Simulation summary

With HSE06-D3(BJ)//r2SCAN+rVV10, we obtain for the reaction Pb(C2H5)* + F* → Pb vacancy + PbF(C2H5)(g) at a top Pb atom (originally bonded to 7 F) on β-PbF2(111) slab (1.35 nm² cell) (remark: not checked against measurements; may include a rearrangement of the surface; the vacancy's form may be peculiar to r2SCAN+rVV10) a desorption energy (E_des) of the etch product of 2.12 eV.

With DFT (PBEsol), we obtain for Ru (Fm-3m) (under a constant hydrostatic tension of 2 GPa, in shear on (111) along [11-2], other stresses relaxed, stress and strain counted from the hydrostatic state) (remark: not checked against measurements; in r2SCAN an instability sets in before the peak) a τ_ideal (true shear stress, first peak) of 24.2 GPa and an engineering shear strain at peak shear stress of 21 %.

Calculations on a near-interface O vacancy complexed with 2 H atoms at HfO2/Ge(001) (0.4 Å into the amorphous HfO2 from interface 1, the upper (001) face of Ge against HfO2) with hybrid DFT (HSE06) (remark: one site in one model; includes a wider rearrangement of the stack; not checked against measurements) yield a binding energy (positive if bound) relative to 2 separate atoms of interstitial H 1.4 Å into the amorphous HfO2 (Fermi level at the CBM of Ge) of -0.20 eV.

With r2SCAN+rVV10, we obtain for the ligand transfer F* + SOCl2 → Cl* + SOFCl, which hands Cl to a top Ga atom (originally bonded to 5 F) on GaF3(01-12) surface at its five-coordinated site (2.01 nm² cell) (remark: the ligand ends on another atom) a zero-point energy correction to the reaction energy, from separated reactants to separated products of 0.01 eV.